* MgGaAlTe2Se2 in C2, #5: r2SCAN+rVV10 and r2SCAN elastic constant C46 -0.2 GPa
* AuSO4 in Pbca, #61: r2SCAN and r2SCAN+rVV10 frequency of the highest polar LO mode 1330 cm⁻¹
* Sr2Pt3O8 in R-3m, #166, at 600 kelvin: DFT (r2SCAN) 50% quantile of the κ_L-weighted phonon frequency distribution for a 100 nm grain size 76 cm⁻¹, 90% quantile of the κ_L-weighted phonon frequency distribution for a 100 nm grain size 222 cm⁻¹
* ScAlCr2O6 in R3, #146, at 300 kelvin: r2SCAN+U 50% quantile of the κ_L-weighted phonon frequency distribution for a 100 nm grain size 141 cm⁻¹, 90% quantile of the κ_L-weighted phonon frequency distribution for a 100 nm grain size 309 cm⁻¹